DFT results

| Crystal | Symmetry | Case | Theory | Remark | Result |
|---|---|---|---|---|---|
| Bi3Mg4Rb | P4/mmm | - | PET-OMat-S (machine-learned potential) | - | shear modulus (Hill average) 9.09 GPa; Young's modulus (Hill average) 23.45 GPa; elastic constant C11 43.50 GPa; elastic constant C12 9.86 GPa; elastic constant C13 10.13 GPa; elastic constant C33 25.40 GPa |
| Be3S2Se2Zn | R3m | biaxial ε∥ = -3%, (0001) plane | r2SCAN meta-GGA | - | energy relative to the unstrained cell 18.50 meV/atom; mean in-plane stress, positive in tension -6.071 GPa |
| GeSi | P-6m2 | - | vdW-DF-cx | - | energy relative to the zinc blende structure 9.43 meV/atom |
| B2Co2MnNi | Fmm2 | [001], [100] shear strain component = +2.25% | DFT (PBEsol) | - | calculated band gap 0.00 eV |
| AgPd2S3 | P-3m1 | - | MACE-MPA-0 (machine-learned potential) | - | bulk modulus 54 GPa |
| CGeSi | P3m1 | - | MACE-MPA-0 (machine-learned potential) | without LO-TO splitting | highest zone-center phonon frequency 635 cm-1 |
| CoNiS2 | P-4m2 | - | rev-vdW-DF2 | - | net magnetic moment 0.00 μB/atom |
| Y4AsBi3 | Cmmm | - | r2SCAN meta-GGA | - | density of states within about 0.4 eV of the Fermi level 0.134 states/eV per atom; highest zone-centre vibration of the computed cell 188.7 cm⁻¹ |
| Pt8Cu2ZnHg | I4/mmm | - | HSE06 hybrid DFT | - | calculated band gap 0.00 eV |
| cubic perovskite Cl3MgRb | - | biaxial ε∥ = -0.5%, (110) plane | PBEsol+D3 | without LO-TO splitting | highest zone-center phonon frequency 303 cm-1 |
| Ge2WZr | P-6m2 | - | RPA@r2SCAN | - | formation energy -0.13 eV/atom |
| GeSn | C2/m | at p = 2 GPa | r2SCAN meta-GGA | - | volume 27.8 Å³/atom |